DFT results

Calculations on As substituting for Si in SrNiSi2 [R-3m] (1 in 16) with r2SCAN yield an average DOS within approximately ±0.4 eV of the Fermi level of 0.309 states/eV per atom. Calculations on SrV2O6 [C2/m] with PBEsol yield a transverse sound velocity vt of the polycrystalline aggregate of 3.284 km/s and a ΘD (elastic) of 462.5 K. With LDA, we obtain for the (111) surface of Cs2BiF6 [Fm-3m] (21.5 Å film) (remark: doubtful: it includes the strain energy of another functional's geometry) a surface formation energy of 0.10 J/m². With MACE-MPA-0+D3(BJ) (machine-learned potential), we obtain for LuSb5TeO12 [P1] a mean atomic volume of 14.7 A^3/atom. With PBEsol, we obtain for the neutral point defect Vac_Ge (site 1 of 2) in YGe2TaO8 [I-4m2] (periodic cell with 36 atoms) a net spin magnetic moment per cell of 4.001 Bohr magnetons and a largest local spin magnetic moment μ_spin of 0.588 Bohr magnetons. Calculations on Au8InSn2 [C2/m] with PBEsol yield an E_form of -0.07 eV atom⁻¹. With r2SCAN, we obtain for BaSr3Zn2 [C2/m] an a-axis lattice constant of 19.59 angstrom, a b of 4.507 angstrom, a unit-cell edge length c of 13.84 angstrom, a crystallographic density Dx of 3.448 g/cm3, an avg. NN distance rNN of 3.094 angstrom and a lattice angle β of the conventional cell of 123.1 °. Calculations on the neutral point defect Vac_O (site 3 of 5) in PbBAsO5 [P3_1] (24-atom simulation cell, with respect to the elemental phases) with MACE-MPA-0 (machine-learned potential) yield a formation energy of 1.65 eV. With PBEsol, we obtain for Ba6Au3Sb2As [Immm] a computed E_gap of 0.49 eV. With PBE0-1/3, we obtain for the point defect Se_Cl in Tl2TiFCl4 [P4/mmm] (1 out of 16) a computed largest Eg near the Fermi energy of 3.565 eV, a computed energy of the lowest unoccupied state relative to the highest occupied state of 3.565 eV, a net spin magnetic moment per cell of 3 Bohr magnetons and a largest local spin magnetic moment μ_spin of 0.766 Bohr magnetons. Calculations on the point defect Ga_Sn in TaSn2S4Se2 [P-3m1] (1 out of 8) with MS-B86bl (remark: doubtful: it includes the strain energy of another functional's geometry) yield a substitutional energy of 0.26 eV. With r2SCAN+rVV10, we obtain for the point defect Fe_Mn in Sr2MnS2F2 [P-4m2] (1 out of 4) a net spin magnetic moment per cell of 1 Bohr magnetons and a largest local spin magnetic moment μ_spin of 4.221 Bohr magnetons. Calculations on the (001) surface of MoPd12 [Im-3] (3.7 Å film) with WC (remark: doubtful: it includes the strain energy of another functional's geometry) yield a surface formation energy of 2.10 J/m². Calculations on Pt5NiGe3 [Amm2] with HSE06 yield an average DOS within approximately ±0.2 eV of the Fermi level of 0.201 states/eV per atom. With PBEsol, we obtain for the TaMo6 (0001) surface [R-3m] (d_slab = 12.7 Å) a computed E_gap of 0.00 eV. With HSE06, we obtain for a neutral Sb-on-Bi antisite in K2Ca2SbBi [P4mm] (24-atom cell) a computed largest Eg near the Fermi energy of 1.822 eV and a computed energy of the lowest unoccupied state relative to the highest occupied state of 1.822 eV. Experiment gives bulk HfO2 (phase not stated) a band gap of 5.9 eV. Calculations on the anatase HfO2 (110) surface (d_slab = 8.4 Å) with HSE06@PBE yield a computed E_gap of 5.48 eV. With LDA, we obtain for the point defect Mn_Sn in Ca6Sn2O [Fm-3m] (1 out of 8) (remark: doubtful: it includes the strain energy of another functional's geometry) a substitutional energy of 4.58 eV. With HSE06, we obtain for the point defect Mn_Cu (site 1 of 2) in FrRbCu2Te2 [Cm] (1 out of 12) a substitutional energy of 0.79 eV. Calculations on SrAg2Zn [R3m] with SevenNet-l3i5 (machine-learned potential) (remark: without LO-TO splitting) yield a top zone-centre optical mode of 148 1/cm. With r2SCAN, we obtain for Y4SeS3Te2 [C2] a hole conductivity effective mass (directional harmonic mean) of 0.433 m0, a Voigt–Reuss–Hill shear modulus of 24.51 GPa, an isotropic Young's modulus in the Voigt–Reuss–Hill (VRH) scheme of 62.97 GPa, a ΔH_mix relative to Y2Se2Te (Immm) and Y2S2Te (Immm) of 4.376 meV per atom, a Poisson's ratio (Hill) of 0.284 and a polycrystalline longitudinal elastic wave velocity vl of 4.380 km/s. Calculations on the neutral point defect Al_Ga (site 4 of 4) in Ga2Al2N3As [Cm] (periodic cell with 32 atoms) with vdW-DF2 yield an average DOS within approximately ±0.4 eV of the Fermi level of 0.050 states/eV per atom. Calculations on a neutral Cl vacancy in LuH2O2Cl [P21/m] (24-atom cell) with HSE06 yield an average nearest-neighbor outward relaxation at the defect site of 0.010 angstrom and a greatest distance moved by any host atom of 0.055 angstrom. Calculations on CsCrTe2 [C2/m] with MACE-MPA-0 (machine-learned potential) yield a Voigt–Reuss–Hill shear modulus of 20.22 GPa, an isotropic Young's modulus in the Voigt–Reuss–Hill (VRH) scheme of 50.71 GPa, a Poisson's ratio (Hill) of 0.254, a polycrystalline longitudinal elastic wave velocity vl of 3.360 km/s, a transverse sound velocity vt of the polycrystalline aggregate of 1.929 km/s and a ΘD (elastic) of 197.6 K.